Computed values

When CaCo2SiGe (I4mm) is calculated with r²SCAN, the a-axis lattice constant is 3.897 Å, the cell length c is 10.10 Å, the D_calc is 5.604 g/cc and the average nearest-neighbor distance ⟨dNN⟩ is 2.417 Å. We ran PET-MAD-S 1.6 (machine-learned potential) on cubic LiMoTiZr (F4̄3m) and found that its GH is 33.66 GPa, its Young's modulus (Voigt–Reuss–Hill average) is 91.59 GPa, its C11 is 161.3 GPa, its C12 is 83.68 GPa, its C44 is 30.59 GPa and its isotropic Poisson ratio (VRH) is 0.361. When orthorhombic Cd₂Zn₂SSeTe₂ (Fmm2) is calculated with GGA-PBEsol, the compression modulus is 53 GPa. We ran HISS on monoclinic CuLiNi₄ (P2/m) and found that its calculated Eg is 0.00 eV. We ran LAK on tetragonal Zn₂SrP₄ (I4/mmm) and found that its near-Fermi-level density of states (DOS, window half-width ≈ 0.2 eV) is 0.264 states/eV per atom. We ran SevenNet-0 (machine-learned potential) on Cu2Sb-type AlMnGe (P4/nmm) (-2% uniaxial strain parallel to [001]) and found that its total energy per atom referenced to zero strain is 2.252 meV atom⁻¹ and its uniaxial tensile stress (negative in compression) is -2.325 GPa. We ran optB86b-vdW on Hf6NiGa2 (P-62m) and found that its near-Fermi-level density of states (DOS, window half-width ≈ 0.2 eV) is 1.060 states/eV per atom. We ran GGA-PBEsol on cubic Lu₂Ge₂O₇ and found that its εs is 19.3. When rhombohedral TiSHI (R3m) is calculated with PET-OMat-S+D3(BJ) (machine-learned potential), the GH is 31.96 GPa, the Young's modulus (Voigt–Reuss–Hill average) is 80.61 GPa, the C11 is 173.1 GPa, the C12 is 45.65 GPa, the C13 is 12.95 GPa and the C33 is 73.25 GPa. When Cd2ZnSeTe2 (Imm2) is calculated with Stillinger-Weber (force field), the volume per atom is 29.9 A^3/atom. We ran r2SCAN+D3(BJ) on orthorhombic SrBa₃O₈ (Immm) and found that its mean electronic dielectric constant ε∞ is 3.302 and its directionally averaged long-wavelength refractive index is 1.817. We ran PET-OMat-S (machine-learned potential) on monoclinic Al₄BAs₃Sb₂ (Cm) and found that its lowest zone-centre optic mode frequency (negative when imaginary) is 68.65 cm-1. When monoclinic GaAg₂BTe₂Se₂ (C2) is calculated with GGA-PBEsol, the volume per atom is 23.9 A^3/atom. When monoclinic TiMoSiGe₃ (C2) is calculated with r²SCAN, the E_f is -0.26 eV per atom. When cubic Sn₇C (P4̄3m) (+3% shear deformation between [001] and [110]) is calculated with r²SCAN, the lowest zone-centre optic mode frequency (negative when imaginary) is 43.66 cm-1. We ran WC on tetragonal NbZrCO (P4/mmm) and found that its E_f is -1.52 eV per atom.